Simulation summary

According to r2SCAN+rVV10, wurtzite AlN doped with 8.33% In on the cation sites ((0001) film at +2% biaxial strain, one quasi-random Al44In4N48 cell) (remark: this method missed its lab check) has a kt2 (electromechanical coupling) of 10.7 %. At the GGA-PBEsol level, wurtzite AlN with Mg and Hf substituting for 12.5% and 12.5% of all cations, respectively, and occupying entire [0001] cation columns (stress-free, Al36Mg6Hf6N48 cell) (remark: the same calculation in r2SCAN+rVV10 missed its lab check) shows a kt2 (electromechanical coupling) of 13.5 %.